We ran PBEsol ΔSCF on r²SCAN+rVV10 geometries on a surface Zn atom (bonded to 3 O, and to N of the adsorbate; 1.6 Å below the adsorbate-free surface's top heavy atom) beside intact adsorbed In(NMe2)3 on bare a-InGaZnO₄ (surface concentration Γ = 0.86 nm⁻²) (remark: its lab check passed, but had no case like this; one small patch, and a learned potential made the glass; its calibration, in a metal, may not carry over) and found that its EB(Zn 2p3/2) (adsorbate-free surface E_vac = 0, calibrated to one experimental line) is 1027.25 eV.
When a surface Zn atom (bonded to 2 O and 2 F, and to Cl of the adsorbate; 2.7 Å below the adsorbate-free surface's top heavy atom) beside reacted MoO2Cl2 (split into ClMoO2 (on F, O and Zn) and Cl (on Zn)) on fluorinated wurtzite ZnO(10-10), with 11.9 F per nm² (surface concentration Γ = 0.75 nm⁻²) is calculated with PBEsol ΔSCF on r²SCAN+rVV10 geometries (remark: its lab check passed, but had no case like this; the surface is metastable, as it has a lower form; its calibration, in a metal, may not carry over; other products may be lower), the EB(Zn 2p3/2) (adsorbate-free surface E_vac = 0, calibrated to one experimental line) is 1028.36 eV.